Simulation summary

1. orthorhombic ZrGeSi in Cmcm, #63: r²SCAN density 6.07 g/cm³, energy above competing phases 8 meV/atom, cohesive energy 5.39 eV/atom, states at Fermi level 0.20 per eV per atom
2. monoclinic SrV$_{3}$O$_{8}$ in C2/m, #12: r2SCAN+U density 3.62 g/cm³, energy above competing phases 10 meV/atom
3. CuGa5Te8 in P-42m: r2SCAN+rVV10 density 5.72 g/cm³, energy above competing phases 7 meV/atom, cohesive energy 3.17 eV/atom
4. RbCdGeAs2 in P-1: r2SCAN+rVV10 density 5.12 g/cm³, energy above competing phases -31 meV/atom, cohesive energy 2.87 eV/atom
5. HoNi₂B in Pnma: r2SCAN+rVV10 density 9.82 g/cm³, energy above competing phases 147 meV/atom, states at Fermi level 0.65 per eV per atom
6. orthorhombic NaLiTe in Pnma, #62: r²SCAN density 3.56 g/cm³, energy above competing phases -15 meV/atom, cohesive energy 2.82 eV/atom
7. monoclinic LaAgZnAs$_{2}$ in P2/m, #10: r2SCAN+rVV10 density 6.85 g/cm³, energy above competing phases 8 meV/atom, cohesive energy 3.87 eV/atom
8. hexagonal SrHg$_{3}$ in P6$_{3}$/mmc, #194: r²SCAN density 10.52 g/cm³, energy above competing phases -14 meV/atom, cohesive energy 1.26 eV/atom, states at Fermi level 0.51 per eV per atom
9. orthorhombic Y$_{2}$GeP in Cmcm, #63: HSE06 density 5.12 g/cm³, energy above competing phases 10 meV/atom
10. orthorhombic Mg$_{4}$AuHg in Pmc2$_{1}$, #26: r²SCAN density 6.94 g/cm³, energy above competing phases 4 meV/atom, cohesive energy 2.16 eV/atom, states at Fermi level 0.27 per eV per atom
11. tetragonal NiRh$_{2}$Ga$_{3}$ in P4/mmm, #123: r²SCAN density 10.07 g/cm³, energy above competing phases 31 meV/atom, cohesive energy 4.60 eV/atom, states at Fermi level 0.46 per eV per atom
12. monoclinic AgZnInS$_{3}$ in Cm, #8: r2SCAN+rVV10 density 4.73 g/cm³, energy above competing phases 20 meV/atom, cohesive energy 3.46 eV/atom
13. HfTi5N5 in C2/m: r²SCAN density 6.84 g/cm³, energy above competing phases 37 meV/atom, cohesive energy 6.70 eV/atom, states at Fermi level 0.50 per eV per atom
14. HfTi3N2 in Amm2: r²SCAN density 7.42 g/cm³, energy above competing phases 30 meV/atom, cohesive energy 6.40 eV/atom, states at Fermi level 0.45 per eV per atom
15. rhombohedral CePa$_{2}$O$_{7}$ in R$\bar{3}$m, #166: r2SCAN+rVV10 density 8.83 g/cm³, energy above competing phases -1 meV/atom, cohesive energy 7.65 eV/atom
16. orthorhombic calcium titanium trioxide in Pnma, #62: r2SCAN+rVV10 density 4.09 g/cm³, energy above competing phases -40 meV/atom, cohesive energy 6.64 eV/atom [experiment: density 4 g/cm³]